Simulation summary

Calculations on Cd1 Cl6 Mg3 Zn2 in No. 12 with rVV10 (remark: doubtful: it includes the strain energy of another functional's geometry) yield a mixing enthalpy with respect to R3̄m MgCdCl₂ and R3̄m MgZnCl₂ of -1.383 meV atom⁻¹.